At the PET-OMat-S (machine-learned potential) level, a neutral Ga interstitial in tetragonal Ga₃NP₂ [No. 119] (30-atom cell, from the pure elements) shows a formation energy of 1.43 eV.
At the r2SCAN meta-GGA level, a neutral Cu monovacancy (7-fold site) in monoclinic Ca₃Cu₇Zn₂ [No. 12] (36-atom cell, from the pure elements) shows a formation energy of 0.92 eV.
According to LAK, a neutral S vacancy (3-fold site) in K2TiS3 [C2/c] (24-atom cell, from the pure elements) (remark: doubtful: it includes the strain energy of another functional's geometry) has a formation energy of 3.46 eV.
At the HSE06 hybrid DFT level, a neutral Ni antisite on the Ge site in hexagonal SrNi₂Ge [No. 194] (32-atom cell, from the pure elements) (remark: doubtful: it includes the strain energy of another functional's geometry) shows a formation energy of 2.00 eV.